DFT results

1. L10 MnPd (space group P4/mmm), (100) surface, ending in half a plane of Mn over Pd: r²SCAN surface formation energy 1.98 J m⁻²
2. Ta3B4 (space group Immm), (001) surface, ending in Ta over B: r²SCAN surface formation energy 3.74 J m⁻²
3. BaLaAgS3 (barium lanthanum silver sulfide) (space group Cmcm), (130) facet, outermost layer Ag, subsurface BaS: r2SCAN+rVV10 surface formation energy 0.63 J m⁻²
4. CrP2 (space group C2/m), (100) surface, ending in P over P and Cr: r²SCAN surface formation energy 1.52 J m⁻²
5. RhAs3 (space group Im-3), (100) surface, ending in half a plane of As over As and Rh: r²SCAN surface formation energy 1.25 J m⁻²
6. Sr3GaN3 (strontium gallium nitride) (space group P63/m), (10-10) facet, outermost layer Sr, subsurface N and Sr: r²SCAN surface formation energy 1.05 J m⁻²
7. tetragonal spinel LiZnNbO4, (100) facet, outermost layer half a layer of Li, subsurface 2 O: r²SCAN surface formation energy 0.79 J m⁻²
8. CaP4 (calcium phosphide) (space group P21/c), (001) facet, outermost layer half a layer of Ca, subsurface P: r²SCAN surface formation energy 0.88 J m⁻²
9. MgHgS2 (magnesium mercury sulfide) (space group P-4m2), (001) facet, outermost layer half a layer of Hg, subsurface S: r²SCAN surface formation energy 0.26 J m⁻²
10. TbAsSe (space group Pnma), (100) facet, outermost layer Se, subsurface Tb: r²SCAN surface formation energy 0.40 J m⁻²
11. Ca-Rh-In compound CaRhIn (space group Pnma), (100) facet, outermost layer Ca, subsurface In: r²SCAN surface formation energy 1.00 J m⁻²
12. Cu2HgSiS4 (space group Pmn21), (120) surface, ending in Si over CuS: r²SCAN surface formation energy 0.42 J m⁻²
13. BaSrNb4O12 (barium strontium niobium oxide) (space group P4/mmm), (001) facet, outermost layer half a layer of BaO2, subsurface Nb2O4: r²SCAN surface formation energy 0.76 J m⁻²
14. La2MnVO6 (lanthanum manganese vanadium oxide) (space group P21/c), (10-1) facet, outermost layer O, subsurface O and O: r2SCAN+U surface formation energy 1.16 J m⁻²
15. CoNi7Si8 (cobalt nickel silicide) (space group P-1), (001) facet, outermost layer Ni4Si4, subsurface CoNi3Si4: r²SCAN surface formation energy 2.04 J m⁻²
16. rock salt PbSe (space group Fm-3m), (100) facet, outermost layer PbSe, subsurface PbSe: r2SCAN+rVV10 surface formation energy 0.37 J m⁻²
17. petříčekite (CuSe2), (100) facet, outermost layer Se, subsurface Cu: r²SCAN surface formation energy 0.47 J m⁻²
18. body-centered cubic Mg, (100) facet, outermost layer Mg, subsurface Mg: r²SCAN surface formation energy 0.80 J m⁻²; vs measured: Mg (P63/mmc): mean surface energy = 0.79 J/m²
19. AgVTeO5 (space group P21/c), (001) surface, ending in half a plane of O over Te, Ag, O, O, O, V, half a plane of O and 2 O: r²SCAN surface formation energy 0.51 J m⁻²
20. Ti5TaO12 (space group C2/m), (110) surface, ending in O over O and 2 Ti: r²SCAN surface formation energy 1.29 J m⁻²
21. Ca-Y-Au compound Ca2YAu3 (space group Cmmm), (010) facet, outermost layer Ca, subsurface Au: r²SCAN surface formation energy 0.71 J m⁻²
22. Sr3Al2Ge4 (space group C2/m), (20-1) surface, ending in Sr over Ge: r²SCAN surface formation energy 0.96 J m⁻²
23. UTe4Br5 (space group P-1), (011) surface, ending in Te over Te, Te (out of Te2Br), Te, Te, TeBr (out of Te2Br), TeBr, Te and 2 Br: r2SCAN+rVV10 surface formation energy 0.20 J m⁻²
24. Ruddlesden-Popper Sr3Fe2O6 (space group I4/mmm), (103) facet, outermost layer Sr, subsurface 2 O: r2SCAN+U surface formation energy 1.18 J m⁻²